Calculated properties

| formula | symmetry | system | theory | remark | result |
|---|---|---|---|---|---|
| Li5Y3 | Amm2 | - | HSE | doubtful: the cell and its end members may not have kept one structure | ΔE_mix vs. P63/mmc Li and P63/mmc Y 170.7 meV per atom |
| CsRbK2OI2 | I4mm | neutral Rb vacancy, 35-atom cell | r²SCAN | - | average displacement of first-nearest-neighbor atoms away from the defect site 0.391 Å; maximum displacement of a host atom from its unrelaxed position 0.391 Å |
| Cu₄BiP₁₀ | #160 | Ge_Bi, 1 out of 4 | SOGGA | doubtful: it includes the strain energy of another functional's geometry | energy of substitution -0.47 eV |
| Zr8C4O | P-4m2 | neutral C vacancy (site 1 of 3), 26-atom cell, from the pure elements | DFT-LDA | doubtful: it includes the strain energy of another functional's geometry | ΔE_f 2.21 eV |
| Mg₅PdZn₂ | #69 | V_Pd (q = 0), supercell size: 32 atoms | r²SCAN | - | density of electronic states g(E) within roughly 0.4 eV on either side of the Fermi level 0.302 states/eV per atom |
| LuAuSi | #187 | (112̄0) face, 6.4 Å thin film | PET-MAD-S 1.6 (machine-learned potential) | doubtful | surface formation energy 1.50 J/m² |
| Pb₂Cd₂Sn₄Te₃S₅ | #8 | - | DFT-LDA | doubtful: it includes the strain energy of another functional's geometry | formation energy referenced to the Imma phases of PbCdSn₂Te₄ and PbCdSn₂S₄ 26.67 meV per atom |
| YbCuSb | #194 | - | HSE12s | doubtful | density of electronic states g(E) within roughly 0.4 eV on either side of the Fermi level 0.052 states/eV per atom |
| RuNi | #156 | (112̄0) face, 7.9 Å thin film | HISS | - | E_vac − E_F 4.47 eV |
| HfTiNi₂ | - | thin (112̄0)-oriented layer, approximately 8 Å thick, indexed in the ordered unit cell, with Pt on the outermost Ni sites | GGA-PBEsol | - | density of electronic states g(E) within roughly 0.2 eV on either side of the Fermi level 0.922 states/eV per atom |
| Sc₂MoMn | #99 | - | r²SCAN | - | computed E_gap 0.00 eV |
| Sr₂MgNiIn₆ | #164 | - | GGA-PBEsol | - | lowest q = 0 optical phonon frequency ν_opt (minus sign if imaginary) 41.72 cm⁻¹ |